First-principles data

ωB97X-D3(BJ) gives gaseous SrS⁻ (doublet, anion of: strontium monosulfide) a Sr–S distance of 2.499 Å.